First-principles data

PBEsol gives ordered In$_{0.625}$Ga$_{0.375}$P [C2/m] a near-Fermi-level density of states (DOS, window half-width ≈ 0.4 eV) of 0.449 states/eV per atom.

r2SCAN predicts that As1 C2 Ti3 [P6$_3$/mmc] (-3% (10-10) biaxial strain) has a near-Fermi-level density of states (DOS, window half-width ≈ 0.4 eV) of 0.356 states/eV per atom, a strain energy E$_s$ of 23.88 meV atom⁻¹ and an average in-plane stress (σ$_{xx}$ + σ$_{yy}$)/2 (tensile > 0) of -11.76 GPa.

HSE06 gives FeZn6 [Fm-3m] (spins ferromagnetic) a near-Fermi-level density of states (DOS, window half-width ≈ 0.4 eV) of 0.265 states/eV per atom and a largest on-site spin moment of 2.772 Bohr magnetons.

GAM gives Ge3 Ni7 Si1 [P-6m2] a near-Fermi-level density of states (DOS, window half-width ≈ 0.4 eV) of 0.519 states/eV per atom.

r2SCAN gives Ni3PO7 [R3m] (remark: not the ground state; doubtful) a near-Fermi-level density of states (DOS, window half-width ≈ 0.4 eV) of 0.556 states/eV per atom.

BEEF-vdW gives Ca1 In7 Mg1 Sr1 [P-4m2] a near-Fermi-level density of states (DOS, window half-width ≈ 0.4 eV) of 0.341 states/eV per atom.

HISS predicts that Ta3Nb2Fe [Cmmm] (spins ferromagnetic) has a near-Fermi-level density of states (DOS, window half-width ≈ 0.4 eV) of 0.771 states/eV per atom, a spin polarization ratio near the Fermi energy of 12.97 % and a largest on-site spin moment of 2.928 Bohr magnetons.

PBEsol gives Hf2S2SeTe [P21/m] (on the lattice of Pt2S2SeTe) a near-Fermi-level density of states (DOS, window half-width ≈ 0.4 eV) of 0.393 states/eV per atom.